Calculated properties

Mg-Ir-Ga compound MgIr2Ga (P4/mmm), -1.5% biaxial strain in the (100) plane / r2SCAN meta-GGA / volume per atom: 13.8 Å^3/atom
iron sulfide Fe5S4 (I4/m) / PET-OMat-S (machine-learned potential) (remark: doubtful: it relaxed to a cell whose proportions differ from the given one's by over 8%) / bulk modulus K: 13 GPa